First-principles data

Q: What does hybrid DFT (HSE06) give for KCr3O8 (space group C2/m)?
A: The formation energy from the elements is -1.76 eV atom⁻¹.